First-principles data

1. MgZn<sub>3</sub>C<sub>4</sub>O<sub>12</sub> in R-3: r2SCAN highest phonon frequency 1584 cm-1, highest longitudinal phonon frequency at gamma 1584 cm-1, mean phonon frequency 571 cm-1, Debye temperature of the mean phonon frequency 1095 K, widest phonon gap 306 cm-1, zero point energy 106.2 meV/atom
2. Na3TaF8 in C2/c, electrons: r²SCAN + SOC (remark: The electrons are so heavy that they may hop rather than move in bands, which the calculation assumes) Seebeck coefficient at 300 K (doping 1e+18 per cm³) -755 μV/K, Seebeck coefficient at 300 K (doping 1e+19 per cm³) -557 μV/K, Seebeck coefficient at 300 K (doping 1e+20 per cm³) -359 μV/K, Seebeck coefficient at 300 K (doping 1e+21 per cm³) -167 μV/K
3. Y<sub>4</sub>N<sub>2</sub>Te<sub>2</sub>S in C2/m, conduction-band electrons: HSE06 + SOC Seebeck coefficient at 900 K (doping 1e+18 per cm³) -666 μV/K, Seebeck coefficient at 900 K (doping 1e+19 per cm³) -468 μV/K, Seebeck coefficient at 900 K (doping 1e+20 per cm³) -271 μV/K, Seebeck coefficient at 900 K (doping 1e+21 per cm³) -79 μV/K
4. lutetium gallium oxide LuGaO<sub>3</sub> in P6<sub>3</sub>/mmc, holes in the valence band: r²SCAN + SOC Seebeck coefficient at 900 K (doping 1e+18 per cm³) 790 μV/K, Seebeck coefficient at 900 K (doping 1e+19 per cm³) 591 μV/K, Seebeck coefficient at 900 K (doping 1e+20 per cm³) 395 μV/K, Seebeck coefficient at 900 K (doping 1e+21 per cm³) 212 μV/K